DFT results

At the rev-vdW-DF2 level, ThTe2Br2 (P-1) shows a ρ of 5.95 g/cm^3.